Calculated properties

DFT-r2SCAN gives a Ga atom (bonded to 5 O; 3.51 Å from the defect) at interstitial H (charge -1; as a hydroxyl; nearest metals Ga at 2.3 Å, Ga at 2.4 Å, Zn at 2.4 Å, In at 2.6 Å and Zn at 2.7 Å) in glassy InGaZnO4 (remark: such values missed their lab check; a learned potential made the glass; it may ionize in a larger cell; metals trap two of the electrons, and in HSE06 such forms are almost never as stable as charge +1; includes a lasting rearrangement of the glass) a ⁷¹Ga quadrupole coupling constant (C_Q) of 14.9 MHz and an EFG asymmetry parameter η of 0.83.